First-principles data

With r²SCAN, we obtain for Mo2 Pd6 Pt1 (C2/m) a real part of the relative permittivity at 633 nm of -4.2 and an imaginary part of the dielectric function at 633 nm of 41. Calculations on Gd2S3-type Sc₂O₃ with r²SCAN yield an energy spacing of the two uppermost valence bands of 0.00 eV. Calculations on CaFeGaO4 (Cmcm) with r2SCAN+U shifted to the HSE06 gap yield a direct absorption edge (α = 1 μm⁻¹) of 4.23 eV, a calculated E_onset − Eg of 0.09 eV, a direct absorption edge (α = 10 μm⁻¹) of 4.62 eV, a direct absorption coefficient at 589 nm of 0.00 per μm and an ideal solar cell efficiency for a 0.5 μm thick absorber with direct absorption only of 0.0 %. Calculations on C8H12Br2Se (C2/c) with HSE yield a calculated electronic band gap of 3.52 eV. With r²SCAN, we obtain for Co3 Ni1 (C2/m) a cell volume per atom of 10.7 Å³/atom. With r²SCAN, we obtain for pyrite-type SnO₂ (Pa3̄) a mean net atomic charge of Sn from Bader analysis of 2.60 e and a mean net atomic charge of O from Bader analysis of -1.30 e. With HSE, we obtain for Ca1 H2 O12 P4 (P2₁/c) a calculated electronic band gap of 7.78 eV. Calculations on As1 Bi5 Ca8 (I4̄) with r2SCAN+rVV10 yield a G of 18.0 GPa, an E of 47.0 GPa, a negative ratio of transverse to axial strain of 0.30, a crystal density of 5.62 g/cm3, a bulk modulus (K) of 40.0 GPa and an elastic anisotropy index Aᵁ of 0.76.